formula; space group; system; functional; result; measured
hexagonal ZrTi₆Sb₆; P6/mmm, no. 191; -; vdW-DF2; theoretical band gap 0.0 eV; -
monoclinic Ga₂AlAsSe₃; Cm, no. 8; (010) surface, 3.9 Å thick layer; LDA; electron affinity 3.5 eV; -
IrCu3Al6; -; (11-20) film, about 8 Å thick, with Ti for the outermost Al; r²SCAN; "density of states within about 0.2 eV of the Fermi level 0.633 states/eV per atom; spin polarisation near the Fermi level 19.19 %; largest spin moment on one atom 1.173 μB"; -
monoclinic La₂WMoC₃; Cm, no. 8; -; PBEsol; theoretical band gap 0.0 eV; -
trigonal Ca₂SnTe₃; P3̄m1, no. 164; (112̄0) surface, 13.4 Å thick layer; r²SCAN; ionization potential 4.4 eV; -
orthorhombic CuTa₂O₆; Immm, no. 71; -; TASK; "theoretical widest gap near the Fermi level 1.474 eV; theoretical gap between filled and empty levels 0.804 eV"; CuTa2O6 (phase not stated): band gap 2.4 eV
orthorhombic MgScTaO₅; Amm2, no. 38; point defect N_O (site 2 of 6), 1 of 30 replaced; PBEsol; substitution energy 5.2 eV; -
TaW₂SnS₈; -; two-dimensional (2D) nanosheet; HSE06; work function 6.2 eV; -